## monoclinic HfO₂ with a fluorinated (001) face carrying bridging fluorine at an areal density of 7.6 nm⁻², C atom (bonded to H, N and C; one of 2 alike) of intact adsorbed pyridine, coverage 0.95 per nm²
r2SCAN on r2SCAN+rVV10 geometries results
remark: one of several forms of this termination; the surface is metastable, as it has a lower form
ground-state partial charge on C from Bader analysis: 0.40 e
net Bader charge of the core-ionized carbon atom, core-hole charge included: -0.72 e
Bader electrons gained by the adsorbate upon core-hole creation (overestimates the charge transfer): 0.11
max–min spread in initial-state C 1s chemical shifts among like atoms: 0.12 eV

## amorphous SiO₂ with a surface OH density of 4.1 nm⁻², C atom (in a molecule with no bond to the surface; bonded to O and 3 C) of intact adsorbed tBuOH, coverage 0.69 per nm²
r2SCAN on r2SCAN+rVV10 geometries results
remark: one small patch, and a learned potential made the glass; the surface is metastable, as it has a lower form
ground-state partial charge on C from Bader analysis: 0.44 e
net Bader charge of the core-ionized carbon atom, core-hole charge included: -0.60 e
Bader electrons gained by the adsorbate upon core-hole creation (overestimates the charge transfer): 0.07

## 4H-SiC (P63mc), Ge on Si's site next to interstitial F, 4H polytype, charge -1, on the Si site with 4 C at 1.88 to 1.89 Å
DFT (r2SCAN) results
net Bader charge of one carbon atom located 3.0 Å from the centre of the defect: -2.49 e
2-atom average of the Si net atomic charge (Bader) at 3.1 Å from the defect center: 2.79 e
2-atom average of the C net atomic charge (Bader) at 3.3 Å from the defect center: -2.74 e
2-atom average of the Si net atomic charge (Bader) at 3.4 Å from the defect center: 2.79 e
net Bader charge of one silicon atom located 4.0 Å from the centre of the defect: 2.78 e
net Bader charge of one silicon atom located 4.6 Å from the centre of the defect: 2.79 e